First-principles data

| compound | case | theory | remark | result |
|---|---|---|---|---|
| reaction Ru(cymene)(chd)* → Ru(cymene)* + chd* on Ru(0001) precovered with 5.0 H per nm² | 1.59 nm² cell, chd: 1,3-cyclohexadiene, cymene: p-cymene | harmonic transition-state theory on rev-vdW-DF2 | this method missed its lab check on clean surfaces' barriers; the search may have missed a lower arrangement of the layer; the path may rise further; only an estimate, as no saddle converged; may be too fast, as any rise to the separated fragments isn't counted | log10 of the forward rate constant in s⁻¹ at 200 °C 1.4; log10 of the forward rate constant in s⁻¹ at 300 °C 3.4; log10 of the forward rate constant in s⁻¹ at 400 °C 4.8 |
| H-transfer step from adsorbed CH2OH to the Mo(321) surface, CH2OH* → CHOH* + H* | - | harmonic transition-state theory on r2SCAN+rVV10//rev-vdW-DF2 | the same calculation in rev-vdW-DF2 missed its lab check on barriers | log10 of the forward rate constant in s⁻¹ at 200 °C 5.7; log10 of the forward rate constant in s⁻¹ at 300 °C 6.9; log10 of the forward rate constant in s⁻¹ at 400 °C 7.7; base-10 logarithm of the per-site reverse rate constant in s⁻¹ at 300 °C and unit coverages 5.4 |
| H-transfer step from adsorbed CHCH2OH to the Ir(111) surface, CHCH2OH* → CCH2OH* + H* | - | harmonic transition-state theory on optB88-vdW//rev-vdW-DF2 | the same calculation in rev-vdW-DF2 missed its lab check on barriers | log10 of the forward rate constant in s⁻¹ at 200 °C 9.3; log10 of the forward rate constant in s⁻¹ at 300 °C 9.9; log10 of the forward rate constant in s⁻¹ at 400 °C 10.4; base-10 logarithm of the per-site reverse rate constant in s⁻¹ at 300 °C and unit coverages 4.3 |
| the reaction RhCl(CO)2* → Rh(CO)2* + Cl* on Rh(111) | - | harmonic transition-state theory on optB88-vdW//rev-vdW-DF2 | the same calculation in rev-vdW-DF2 missed its lab check on barriers | log10 of the forward rate constant in s⁻¹ at 200 °C 10.1; log10 of the forward rate constant in s⁻¹ at 300 °C 10.5; log10 of the forward rate constant in s⁻¹ at 400 °C 10.8; base-10 logarithm of the per-site reverse rate constant in s⁻¹ at 300 °C and unit coverages 9.7; log10 of the reactive uptake coefficient per gas-surface collision at T = 300 °C 0.0 |